Simulation summary

crystal; symmetry; case; theory; remark; result
YCo₂In; P6₃/mmc, hexagonal; -; BEEF-vdW; -; "D(E) averaged from about 0.2 eV below to about 0.2 eV above EF 1.121 states/eV per atom; spin polarization P close to the Fermi level -42.25 %; largest atomic spin magnetic moment 1.108 Bohr magnetons"
Ti₅TaSb₂; P4̄m2, tetragonal; +2% strain applied along the [001] axis; GGA-PBEsol; doubtful: the average over energy may be far from the value at the Fermi level itself, and can even change the other way; D(E) averaged from about 0.2 eV below to about 0.2 eV above EF 1.541 states/eV per atom